Calculated properties

| crystal | system | method | remark | work function (13.0 per nm²) [eV] | mean Bader charge per adsorbate (13.0 per nm²) [e] |
|---|---|---|---|---|---|
| an adlayer of NO on Ni/Si-terminated NiSi(111) | 1.16 nm² cell | rev-vdW-DF2 | the surface itself rearranges; at best metastable in rev-vdW-DF2; the program warned about an electronic state | 5.69 | -1.17 |